Simulation summary

compound  system  theory  remark  result
the aqueous cleavage of the Si-O bond of Si(OSiH3)F2-OSiH3 (a cluster model of SiO2) by water  2 further explicit waters, in pure water, associative path  r2SCAN-D4/SMD//B3LYP-D4  this method missed its lab check  effective activation Gibbs energy at 25 °C (maximum rise above the lowest preceding minimum, reactants included) 48.8 kJ mol⁻¹; decadic logarithm of the Eyring–Polanyi rate per bond in s⁻¹ at 25 °C in neat water 4.2
aqueous oxidation of the Si-H bond of SiH2(NH2)-H (a cluster model of hydrogen-rich nitride or polysilazane) by peracetic acid  3 further explicit waters, etchant at 1 mol/L, multistep oxidation  LC-ωPBE-D3(BJ)/SMD//B3LYP-D4  this method missed its lab check; probably overstates the barrier, as another protonated group would leave first  effective activation Gibbs energy at 25 °C (maximum rise above the lowest preceding minimum, reactants included) 82.8 kJ mol⁻¹; log10 of the pseudo-first-order Eyring rate constant per bond in s⁻¹ at 25 °C and 1 mol/L etchant -1.7
aqueous cleavage of the Si-H bond of Si-H on the dimer of a nine-atom cage cut from Si(100) and capped with H (a cluster model of silicon) by OH⁻ with N(CH3)4⁺  3 further explicit waters, etchant at 1 mol/L, its parts already together, an alternative to the lowest path found, associative path  r2SCAN-D4/SMD//B3LYP-D4  this method missed its lab check  effective activation Gibbs energy at 25 °C (maximum rise above the lowest preceding minimum, reactants included) 60.8 kJ mol⁻¹
HF attack on the Ge–H bond of GeH₃-H in aqueous solution, with H₃O⁺ present  3 further explicit waters, etchant at 1 mol/L, its parts already together, direct path with no adduct  LC-ωPBE-D3(BJ)/SMD//B3LYP-D4  this method missed its lab check; ωB97M-V's barriers for Ge and SiGe are far above those from measured etch rates  effective activation Gibbs energy at 25 °C (maximum rise above the lowest preceding minimum, reactants included) 137.6 kJ mol⁻¹; decadic logarithm of the Eyring–Polanyi rate per bond in s⁻¹ at 25 °C with the pre-formed etchant complex at 1 mol dm⁻³ -11.3
W–O bond cleavage in WO₂(OH)-OWO₂OH (a cluster model of WO₃) by OH⁻ in aqueous solution  4 further explicit waters, etchant at 1 mol/L, hydrolysis  ωB97M-V/SMD//B3LYP-D4  this method missed its lab check; the metal has fewer neighbors than in many solids, so may react far more easily than its film; the metal may hold too few waters; ωB97M-V's barriers on metals are below measured ones; forms with a further bridge, which can be much lower, were left out  effective activation Gibbs energy at 25 °C (maximum rise above the lowest preceding minimum, reactants included) 40.4 kJ mol⁻¹; log10 of the pseudo-first-order Eyring rate constant per bond in s⁻¹ at 25 °C and 1 mol/L etchant 5.7
the aqueous cleavage of the Sc-O bond of ScCl2(H2O)-OSc(OH)2(H2O) (a cluster model of Sc2O3) by HF2⁻  3 further explicit waters, etchant at 1 mol/L, a path on which the metal first binds the new group  PBE0-D3(BJ)/SMD//B3LYP-D4  this method missed its lab check; the metal has fewer neighbors than in many solids, so may react far more easily than its film; the metal may hold too few waters; ωB97M-V's barriers on metals are below measured ones; forms with a further bridge, which can be much lower, were left out  effective activation Gibbs energy at 25 °C (maximum rise above the lowest preceding minimum, reactants included) 44.7 kJ mol⁻¹; log10 of the pseudo-first-order Eyring rate constant per bond in s⁻¹ at 25 °C and 1 mol/L etchant 5.0
Ta–O bond cleavage in TaO(OH)₂-OTaO(OH)₂ (a cluster model of Ta₂O₅) by HF₂⁻ in aqueous solution  6 further explicit waters, etchant at 1 mol/L, a path on which the metal first binds the new group  LC-ωPBE-D3(BJ)/SMD//B3LYP-D4  this method missed its lab check; rough, as its top isn't a saddle; the metal has fewer neighbors than in many solids, so may react far more easily than its film; the metal may hold too few waters; ωB97M-V's barriers on metals are below measured ones; forms with a further bridge, which can be much lower, were left out  effective activation Gibbs energy at 25 °C (maximum rise above the lowest preceding minimum, reactants included) 66.1 kJ mol⁻¹; log10 of the pseudo-first-order Eyring rate constant per bond in s⁻¹ at 25 °C and 1 mol/L etchant 1.2
cleavage of the Zr–O bond by HF in water for the Zr(OH)₃-OZr(OH)₃ cluster model of ZrO₂  4 further explicit waters, etchant at 1 mol/L, an alternative to the lowest path found, a path on which the metal first binds the new group  LC-ωPBE-D3(BJ)/SMD//B3LYP-D4  this method missed its lab check; the metal has fewer neighbors than in many solids, so may react far more easily than its film; the metal may hold too few waters; ωB97M-V's barriers on metals are below measured ones; forms with a further bridge, which can be much lower, were left out  effective activation Gibbs energy at 25 °C (maximum rise above the lowest preceding minimum, reactants included) 52.3 kJ mol⁻¹
cleavage of the Ga–P bond by H₃PO₄ in water for the Ga(OH)₂(H₂O)-PH₂ cluster model of GaP  1 further explicit water, etchant at 1 mol/L, a path on which the metal first binds the new group  r2SCAN-D4/SMD//B3LYP-D4  this method missed its lab check; the metal has fewer neighbors than in many solids, so may react far more easily than its film; the metal may hold too few waters; ωB97M-V's barriers on metals are below measured ones  effective activation Gibbs energy at 25 °C (maximum rise above the lowest preceding minimum, reactants included) 45.5 kJ mol⁻¹; log10 of the pseudo-first-order Eyring rate constant per bond in s⁻¹ at 25 °C and 1 mol/L etchant 4.8
aqueous Si–N cleavage of the SiF₃-NHSi(OH)₃ cluster model of SiN_x with water as the reactant and H₃PO₄ as the promoter  3 further explicit waters, etchant at 1 mol/L, associative path  ωB97M-V/SMD//B3LYP-D4  this method missed its lab check; ωB97M-V's Si-N barriers are far below those from measured etch rates  effective activation Gibbs energy at 25 °C (maximum rise above the lowest preceding minimum, reactants included) 63.0 kJ mol⁻¹; log10 of the pseudo-first-order Eyring rate constant per bond in s⁻¹ at 25 °C and 1 mol/L etchant 1.7
aqueous-phase oxidation of GeF₃-SnH₃ (a model cluster for GeSn) with H₂O₂ at the Ge-Sn bond  3 further explicit waters, etchant at 1 mol/L, an alternative to the lowest path found, multistep oxidation  PBE0-D3(BJ)/SMD//B3LYP-D4  this method missed its lab check; rough, as a constrained structure stands in for a saddle  effective activation Gibbs energy at 25 °C (maximum rise above the lowest preceding minimum, reactants included) 80.9 kJ mol⁻¹
aqueous cleavage of the Si-C bond of Si(OH)₃-CH₂F (a cluster model of a low-k film, as made or after a plasma) by HF₂⁻  3 further explicit waters, etchant at 1 mol/L, associative path  ωB97M-V/C-PCM//B3LYP-D4  this method missed its lab check; B3LYP-D4 and ωB97M-V disagree, so the saddle may be misplaced  effective activation Gibbs energy at 25 °C (maximum rise above the lowest preceding minimum, reactants included) 136.7 kJ mol⁻¹; log10 of the pseudo-first-order Eyring rate constant per bond in s⁻¹ at 25 °C and 1 mol/L etchant -11.2
wet-etch step in which aqueous HCl breaks the Sn-O bond of Sn(OH)₃-OIn(OH)₂(H₂O) (cluster model of an IGZO- or ITO-type oxide of In, Ga, Zn or Sn)  3 further explicit waters, etchant at 1 mol/L, its parts already together, a path on which the metal first binds the new group  PBE0-D3(BJ)/SMD//B3LYP-D4  this method missed its lab check; the metal has fewer neighbors than in many solids, so may react far more easily than its film; the metal may hold too few waters; ωB97M-V's barriers on metals are below measured ones; forms with a further bridge, which can be much lower, were left out  effective activation Gibbs energy at 25 °C (maximum rise above the lowest preceding minimum, reactants included) 45.6 kJ mol⁻¹; decadic logarithm of the Eyring–Polanyi rate per bond in s⁻¹ at 25 °C with the pre-formed etchant complex at 1 mol dm⁻³ 4.8
Ge–Si bond cleavage in GeH₂(SiH₃)-SiH₃ (a cluster model of SiGe) by HF₂⁻ in aqueous solution  6 further explicit waters, etchant at 1 mol/L, direct path with no adduct  r2SCAN-D4/SMD//B3LYP-D4  this method missed its lab check; ωB97M-V's barriers for Ge and SiGe are far above those from measured etch rates  effective activation Gibbs energy at 25 °C (maximum rise above the lowest preceding minimum, reactants included) 161.7 kJ mol⁻¹; log10 of the pseudo-first-order Eyring rate constant per bond in s⁻¹ at 25 °C and 1 mol/L etchant -15.5
aqueous cleavage of the Si-O bond of Si(OH)3-OC(O)CH3 (a cluster model of deposited SiO2) by acid hydrolysis with H3O⁺  3 further explicit waters, etchant at 1 mol/L, associative path  PBE0-D3(BJ)/SMD//B3LYP-D4  this method missed its lab check; probably too high, as the hydronium must stay beside the bond  effective activation Gibbs energy at 25 °C (maximum rise above the lowest preceding minimum, reactants included) 60.3 kJ mol⁻¹; log10 of the pseudo-first-order Eyring rate constant per bond in s⁻¹ at 25 °C and 1 mol/L etchant 2.2
scission of the Si-N bond of Si(NHSiH₃)(NH₂)₂-NH₂ (a Si3N4 model cluster) by H₂PO₄⁻ in aqueous solution  3 further explicit waters, etchant at 1 mol/L, associative path  LC-ωPBE-D3(BJ)/SMD//B3LYP-D4  this method missed its lab check; ωB97M-V's Si-N barriers are far below those from measured etch rates  effective activation Gibbs energy at 25 °C (maximum rise above the lowest preceding minimum, reactants included) 23.1 kJ mol⁻¹; log10 of the pseudo-first-order Eyring rate constant per bond in s⁻¹ at 25 °C and 1 mol/L etchant 8.7
the aqueous cleavage of the Al-O bond of Al(OH)2(H2O)-OSi(OH)3 (a cluster model of a silicate of Al) by acid hydrolysis with H3O⁺  3 further explicit waters, etchant at 1 mol/L, hydrolysis  PBE0-D3(BJ)/SMD//B3LYP-D4  this method missed its lab check; the metal has fewer neighbors than in many solids, so may react far more easily than its film; the metal may hold too few waters; ωB97M-V's barriers on metals are below measured ones; forms with a further bridge, which can be much lower, were left out  effective activation Gibbs energy at 25 °C (maximum rise above the lowest preceding minimum, reactants included) 34.8 kJ mol⁻¹; log10 of the pseudo-first-order Eyring rate constant per bond in s⁻¹ at 25 °C and 1 mol/L etchant 6.7
cleavage of the Si–O bond by HF in water for the SiF₃-OSiH₃ cluster model of SiO₂  1 further explicit water, etchant at 1 mol/L, associative path  r2SCAN-D4/SMD//B3LYP-D4  this method missed its lab check  effective activation Gibbs energy at 25 °C (maximum rise above the lowest preceding minimum, reactants included) 55.9 kJ mol⁻¹; log10 of the pseudo-first-order Eyring rate constant per bond in s⁻¹ at 25 °C and 1 mol/L etchant 3.0
cleavage of the Si–O bond by H₃PO₄ in water for the Si(OH)F₂-OSiH₃ cluster model of SiO₂  4 further explicit waters, etchant at 1 mol/L, associative path  LC-ωPBE-D3(BJ)/SMD//B3LYP-D4  this method missed its lab check  effective activation Gibbs energy at 25 °C (maximum rise above the lowest preceding minimum, reactants included) 50.7 kJ mol⁻¹; log10 of the pseudo-first-order Eyring rate constant per bond in s⁻¹ at 25 °C and 1 mol/L etchant 3.9
In-O bond-breaking reaction in wet etching of In silicate (cluster model [In(OH)₃-OSi(OH)₃]⁻) by aqueous HF  3 further explicit waters, etchant at 1 mol/L, an alternative to the lowest path found, a path on which the metal first binds the new group  LC-ωPBE-D3(BJ)/SMD//B3LYP-D4  this method missed its lab check; the metal has fewer neighbors than in many solids, so may react far more easily than its film; the metal may hold too few waters; ωB97M-V's barriers on metals are below measured ones; forms with a further bridge, which can be much lower, were left out  effective activation Gibbs energy at 25 °C (maximum rise above the lowest preceding minimum, reactants included) 31.0 kJ mol⁻¹
aqueous cleavage of the Si-Sb bond of SiH2(OH)-SbH2 (a cluster model of antimony-doped silicon) by OH⁻ with N(CH3)4⁺  3 further explicit waters, etchant at 1 mol/L, its parts already together, an alternative to the lowest path found, associative path  r2SCAN-D4/SMD//B3LYP-D4  this method missed its lab check  effective activation Gibbs energy at 25 °C (maximum rise above the lowest preceding minimum, reactants included) 61.7 kJ mol⁻¹
aqueous-phase Hf–O bond scission in the cluster model Hf(OH)₃–OZr(OH)₃ of doped or mixed HfO₂, etchant H₂O₂ with its O–O bond unbroken  3 further explicit waters, etchant at 1 mol/L, an alternative to the lowest path found, a path on which the metal first binds the new group  ωB97M-V/SMD//B3LYP-D4  this method missed its lab check; the metal has fewer neighbors than in many solids, so may react far more easily than its film; the metal may hold too few waters; ωB97M-V's barriers on metals are below measured ones; forms with a further bridge, which can be much lower, were left out  effective activation Gibbs energy at 25 °C (maximum rise above the lowest preceding minimum, reactants included) 61.9 kJ mol⁻¹
Si(OH)₃-OH(aq) hydrolysis via Si–O scission  6 further explicit waters, in pure water, an alternative to the lowest path found, associative path  PBE0-D3(BJ)/SMD//B3LYP-D4  this method missed its lab check  effective activation Gibbs energy at 25 °C (maximum rise above the lowest preceding minimum, reactants included) 73.3 kJ mol⁻¹
hydrolysis of the Si–O bond in SiF₃-OZr(OH)₃ (zirconium silicate cluster model) by water in aqueous solution  3 further explicit waters, in pure water, associative path  LC-ωPBE-D3(BJ)/SMD//B3LYP-D4  this method missed its lab check; the metal has fewer neighbors than in many solids, so may react far more easily than its film; the metal may hold too few waters; forms with a further bridge, which can be much lower, were left out  effective activation Gibbs energy at 25 °C (maximum rise above the lowest preceding minimum, reactants included) 46.9 kJ mol⁻¹; decadic logarithm of the Eyring–Polanyi rate per bond in s⁻¹ at 25 °C in neat water 4.6
the aqueous cleavage of the Si-N bond of SiF3-NHSiH3 (a cluster model of silicon nitride) by F⁻  6 further explicit waters, etchant at 1 mol/L, an alternative to the lowest path found, associative path  LC-ωPBE-D3(BJ)/SMD//B3LYP-D4  this method missed its lab check; ωB97M-V's Si-N barriers are far below those from measured etch rates  effective activation Gibbs energy at 25 °C (maximum rise above the lowest preceding minimum, reactants included) 26.3 kJ mol⁻¹
acid hydrolysis of the Si–N bond in the silicon nitride cluster model SiF₃-NHSiH₃ by H₃O⁺ in aqueous solution  no further explicit waters, etchant at 1 mol/L, associative path  DLPNO-CCSD(T)/CBS//B3LYP-D4 plus ωB97M-V/SMD solvation  this method missed its lab check; with so few waters the barrier may be far off; ωB97M-V's Si-N barriers are far below those from measured etch rates  effective activation Gibbs energy at 25 °C (maximum rise above the lowest preceding minimum, reactants included) 91.4 kJ mol⁻¹; log10 of the pseudo-first-order Eyring rate constant per bond in s⁻¹ at 25 °C and 1 mol/L etchant -3.2
Ge-Ge bond cleavage in GeH₂(GeH₃)-GeH₃ (a cluster model of germanium) by OH⁻ in aqueous solution  4 further explicit waters, etchant at 1 mol/L, direct path with no adduct  LC-ωPBE-D3(BJ)/SMD//B3LYP-D4  this method missed its lab check; ωB97M-V's barriers for Ge and SiGe are far above those from measured etch rates  effective activation Gibbs energy at 25 °C (maximum rise above the lowest preceding minimum, reactants included) 117.6 kJ mol⁻¹; log10 of the pseudo-first-order Eyring rate constant per bond in s⁻¹ at 25 °C and 1 mol/L etchant -7.8
Si–O bond cleavage in SiF₃-OSi(OH)₃ (a cluster model of SiO₂) by HF₂⁻ in aqueous solution  no further explicit waters, etchant at 1 mol/L, associative path  DLPNO-CCSD(T)/CBS//B3LYP-D4 plus ωB97M-V/SMD solvation  this method missed its lab check; with so few waters the barrier may be far off  effective activation Gibbs energy at 25 °C (maximum rise above the lowest preceding minimum, reactants included) 66.4 kJ mol⁻¹; log10 of the pseudo-first-order Eyring rate constant per bond in s⁻¹ at 25 °C and 1 mol/L etchant 1.2
the aqueous oxidation of the Si-Si bond of Si(SiH3)3-SiH3 (a cluster model of silicon) by H2SO5  3 further explicit waters, etchant at 1 mol/L, its parts already together, one-step oxidation  PBE0-D3(BJ)/SMD//B3LYP-D4  this method missed its lab check; another saddle is lower in this method  effective activation Gibbs energy at 25 °C (maximum rise above the lowest preceding minimum, reactants included) 119.2 kJ mol⁻¹; decadic logarithm of the Eyring–Polanyi rate per bond in s⁻¹ at 25 °C with the pre-formed etchant complex at 1 mol dm⁻³ -8.1
Al-O bond-breaking reaction in wet etching of Al silicate by aqueous HBr (cluster model Al(OH)₂(H₂O)-OSi(OH)₃)  3 further explicit waters, etchant at 1 mol/L, its parts already together, a path on which the metal first binds the new group  LC-ωPBE-D3(BJ)/SMD//B3LYP-D4  this method missed its lab check; the metal has fewer neighbors than in many solids, so may react far more easily than its film; the metal may hold too few waters; ωB97M-V's barriers on metals are below measured ones; forms with a further bridge, which can be much lower, were left out  effective activation Gibbs energy at 25 °C (maximum rise above the lowest preceding minimum, reactants included) 62.8 kJ mol⁻¹; decadic logarithm of the Eyring–Polanyi rate per bond in s⁻¹ at 25 °C with the pre-formed etchant complex at 1 mol dm⁻³ 1.8
Mo-O bond breaking by H2O in the water-solvated MoO₂(OH)-OMoO₂OH cluster model of MoO₃  3 further explicit waters, in pure water, hydrolysis  LC-ωPBE-D3(BJ)/SMD//B3LYP-D4  this method missed its lab check; the metal has fewer neighbors than in many solids, so may react far more easily than its film; the metal may hold too few waters; ωB97M-V's barriers on metals are below measured ones; forms with a further bridge, which can be much lower, were left out  effective activation Gibbs energy at 25 °C (maximum rise above the lowest preceding minimum, reactants included) 30.9 kJ mol⁻¹; decadic logarithm of the Eyring–Polanyi rate per bond in s⁻¹ at 25 °C in neat water 7.4
H₃PO₄-promoted aqueous-phase hydrolysis of the Si-N linkage in the SiF₃-NHSi(CH₃)₃ cluster representing SiCN  3 further explicit waters, etchant at 1 mol/L, an alternative to the lowest path found, associative path  LC-ωPBE-D3(BJ)/SMD//B3LYP-D4  this method missed its lab check; ωB97M-V's Si-N barriers are far below those from measured etch rates  effective activation Gibbs energy at 25 °C (maximum rise above the lowest preceding minimum, reactants included) 65.4 kJ mol⁻¹